First-principles data

* tetragonal (P42/nmc) HfO2 with Gd on 12.5% of the cation sites and compensating vacancies on 3.12% of the O sites, clamped to the polar phase's (001) plane at -2% biaxial strain, in its own lowest orientation, one quasi-random Hf28Gd4O62 cell: r2SCAN+rVV10 (remark: this method missed its lab check; the tetragonal cell is distorted, and is tetragonal only on average) energy relative to the polar Pca21 film -18.0 meV per formula unit
* wurtzite AlN [P63mc], Os on Al's site, charge 0, spin 1/2, about Cs symmetry, nucleus: N with 3 Al at 1.85 to 1.88 Å and 1 Os at 2.04 Å, 2.04 Å from the atom with the most spin, mean of 2 alike: hybrid DFT (HSE06) isotropic ¹⁴N hyperfine coupling a 4.19 MHz, axial ¹⁴N hyperfine coupling b (A∥ = a + 2b) 4.30 MHz, quadrupole coupling eQVzz/h of ¹⁴N 1.90 MHz, field-gradient asymmetry η 0.30, net spin on the atom (in its Voronoi cell) 0.079 electrons, net s spin on the atom (in its PAW sphere) 0.002 electrons
* free-standing (011) slab of monoclinic (P21/c) Hf0.5Zr0.5O2 with 8 cation layers, Hf and Zr in alternate planes, with 3 × (O replaced by 2 F) on each face per 38 Å² cell: r2SCAN+rVV10 (remark: not checked against measurements) mean bond length in cation layer 1 (counted from the surface, mean of both faces) 2.070 Å, mean bond length in cation layer 2 (counted from the surface, mean of both faces) 2.127 Å, mean bond length in cation layer 3 (counted from the surface, mean of both faces) 2.143 Å, mean bond length in cation layer 4 (counted from the surface, mean of both faces) 2.121 Å
* α-In2Se3-like monolayer Al2Te3, uniform polarization reversal at fixed lattice: DFT (r2SCAN) (remark: not checked against measurements) switching barrier 162.19 meV per 5-atom cell
* 5-layer stack of H-MoTe2 in AbA BcB AbA CaC AbA stacking, sites lettered from the bottom, anions in capitals: optB86b-vdW (remark: not checked against measurements) mean electrostatic potential at layer 2's atoms minus layer 1's (from the bottom) -42.3 mV, mean electrostatic potential at layer 3's atoms minus layer 2's (from the bottom) 52.7 mV, mean electrostatic potential at layer 4's atoms minus layer 3's (from the bottom) 54.1 mV, mean electrostatic potential at layer 5's atoms minus layer 4's (from the bottom) -60.6 mV
* alpha-quartz GeO2 [P3121], vacancy of O, net spin 1 μB at charge +1 and 0 μB at charge 0, in a metastable form at charge 0: r2SCAN + one-dimensional multiphonon theory with HSE06 coupling (remark: one charge is never the lowest (negative U); such values missed their lab check badly, and real capture can be far faster) direct multiphonon capture cross-section at 300 K (hole capture at charge 0) 1.8e-20 cm²
* additional B atom in a-Ti35Al15N50, in one cell, at the highest saddle of the easiest endless path, with nearby atoms N 1.36, Ti 2.14, Ti 2.21, Ti 2.40 Å away, without zero-point energy: RPBE on rescaled r2SCAN geometries (remark: not checked against measurements; the glass itself settled at a saddle, which makes this unsure; for H in metallic glasses such barriers are mostly above the measured ones; a learned potential made the glass) activation energy of permeation (per atom, from α-rhombohedral B) 2.20 eV
* GaAs, Be_Ga–Li_i complex, charge 0, C3v symmetry, local vibrational mode: the highest of 4: DFT (r2SCAN) (remark: may depend on the cell's size and k-points) isotope shift of the harmonic wavenumber (⁶Li in place of ⁷Li at the defect's Li) 3.4 cm-1